formula & space group & method & remark & mixing enthalpy with respect to Immm MgCd$_2$SSe$_2$ and Immm MgCd$_2$TeSe$_2$ [meV per atom] \\
\hline
Cd4Mg2TeSSe4 & C2/m & HSE06 & doubtful: it includes the strain energy of another functional's geometry & 2.521 \\